Calculated properties

Task: estimate the BEEF-vdW result for a neutral Ag interstitial in Ag7Cu2 (C2/m) (36-atom cell, Cu-rich) (remark: doubtful: it includes the strain energy of another functional's geometry).
Answer: defect formation energy 2.8 eV

Q: What does DFT (r2SCAN) give for In2Al2BP5 (Cm)?
A: The volume is 20 Å³/atom.

Task: estimate the DFT (r2SCAN) result for a (112̄0) slab of CaPtAs (P6̄m2, #187) (4.2 Å thick film).
Answer: surface energy 1.0 J/m2

Task: estimate the hybrid DFT (HSE06) result for Au substituting for Si (site 1 of 3) in orthorhombic BaSi2 (Pnma) (1 in 32).
Answer: theoretical widest gap near the Fermi level 0.539 eV, theoretical gap between filled and empty levels 0.539 eV, net spin moment of the cell 1 μB and largest spin moment on one atom 0.099 μB
Measurements on undoped BaSi2 (Pnma) find a band gap of 1.3 eV.

Task: estimate the r2SCAN+D3(BJ) result for the As_O defect in O1-nickel dioxide (1 in every 18 substituted).
Answer: reflectance at 589 nm 43.26 %, refractive index at 589 nm 3.758, extinction coefficient at 589 nm 1.963, refractive index at 193 nm 1.159 and extinction coefficient at 193 nm 1.438

Q: What does DFT-PBEsol give for a neutral Rb vacancy (4-fold site) in Rb3PtO4 (I4/mmm) (32-atom cell)?
A: The density of states within about 0.4 eV of the Fermi level is 0.981 states/eV per atom.

Task: estimate the r2SCAN+SOC result for BaIrRhP2 (I-4m2) (remark: doubtful: it includes the strain energy of another functional's geometry).
Answer: energy of formation -1.0 eV/atom

Q: What does DFT-PBEsol give for a neutral Pd-on-Ga antisite in Y2PdGa (Fm-3m) (32-atom cell)?
A: The density of states within about 0.4 eV of the Fermi level is 0.649 states/eV per atom.

Q: What does DFT (r2SCAN) give for Hf₂Zr₂WC₅ (R3m, #160)?
A: The density of states within about 0.4 eV of the Fermi level is 0.203 states/eV per atom.

Q: What does DFT (r2SCAN) give for the neutral V_Zr defect (site 1 of 2) in ordered Zr₀.₅Ti₀.₅N (P3̄m1, #164) (supercell size: 48 atoms)?
A: The density of states within about 0.4 eV of the Fermi level is 0.348 states/eV per atom.

Task: estimate the rev-vdW-DF2 result for Nb2MoWSe8 (Pm).
Answer: volume 21 Å³/atom

Q: What does r2SCAN+D3(BJ)-ATM give for Na₂LaSbTe₂S₂ (P2/m, #10)?
A: The volume is 29 Å³/atom.

Task: estimate the DFT-PBEsol result for ordered Cs₁.₅K₀.₅AgAs (Pm, #6).
Answer: shear modulus (Hill average) 7.74 GPa, Young's modulus (Hill average) 20.44 GPa, Poisson's ratio (Hill average) 0.320, longitudinal speed of sound in a polycrystal 2.434 km/s, transverse speed of sound in a polycrystal 1.252 km/s and elastic Debye temperature 129.2 K

Task: estimate the vdW-DF2 result for a (11-20) film of BaPdAs (about 9 Å thick).
Answer: work function 3.7 eV

Q: What does rVV10 give for an atomically thin sheet of Cu₂HfSe₃ (P2₁/m, #11) (1 layer thick)?
A: The theoretical smallest direct gap is 0.358 eV.

Q: What does B3PW91 give for the Zn_Cr defect in MgCr₂Te₄ (I4₁/amd, #141) (1 in every 8 substituted)?
A: The theoretical widest gap near the Fermi level is 0.635 eV, the theoretical gap between filled and empty levels is 0.000 eV, the net spin moment of the cell is 20 μB and the largest spin moment on one atom is 3.267 μB.

Task: estimate the r2SCAN+D3(BJ)+SOC result for Sr₂Ca₃IrPd (P1̄, #2) (remark: doubtful: it includes the strain energy of another functional's geometry).
Answer: energy of mixing from Sr2Ca3Ir2 and Sr2Ca3Pd2 in the C2/m structure -10.51 meV/atom

Task: estimate the HSE12 result for a sheet of Hf2ZrTiSe8.
Answer: electron affinity 5.0 eV

Task: estimate the hybrid DFT (HSE06) result for Zr₄P₃S (R3̄m, #166).
Answer: density of states within about 0.4 eV of the Fermi level 0.364 states/eV per atom

Q: What does DFT-PBEsol give for Pt5PdCu6 (P2/m)?
A: The density of states within about 0.4 eV of the Fermi level is 1.051 states/eV per atom.

Q: What does DFT-PBEsol give for the neutral V_In defect (site 1 of 5) in In₅AlNP₅ (Cm, #8) (supercell size: 24 atoms) (remark: doubtful: it relaxed to a cell whose proportions differ from the given one's by over 8%)?
A: The theoretical widest gap near the Fermi level is 0.436 eV and the theoretical gap between filled and empty levels is 0.000 eV.

Task: estimate the hybrid DFT (HSE06) result for Al2Ga3N3As2 (C2).
Answer: volume 15 Å³/atom

Task: estimate the SOGGA result for the Mo_Nb defect in lithium niobite (LiNbO₂) (R3m, #160) (1 in every 13 substituted) (remark: doubtful: it includes the strain energy of another functional's geometry).
Answer: substitution energy 3.1 eV

Q: What does DFT (r2SCAN) give for Pd substituting for Au in LiAuP2 (Cc) (1 in 10)?
A: The substitution energy is 0.4 eV.